ordered HfS1.5Se0.5 (Pm, No. 6); HSE06+D3; theoretical Eg 1.6 eV
Cd2 Hg1 O3 (Cm, No. 8), neutral Cd-site vacancy, 30-atom cell; HSE06 hybrid DFT; theoretical maximum gap around the Fermi energy 0.753 eV; theoretical occupied-unoccupied gap 0.598 eV; total spin magnetic moment of the cell 2 μ_B; maximum site-projected spin moment 0.587 μ_B
ordered In0.4Ga0.6P0.8As0.2 (Cm, No. 8), neutral In-site vacancy (next to 4 P), 30-atom cell, from the pure elements; DFT-LDA (remark: doubtful: it includes the strain energy of another functional's geometry); defect formation enthalpy ΔHf 4.0 eV
H4 K2 Pt1 (1 0 0) (P42/mnm, No. 136), 13.9 Å film; HISS; ionisation energy 5.8 eV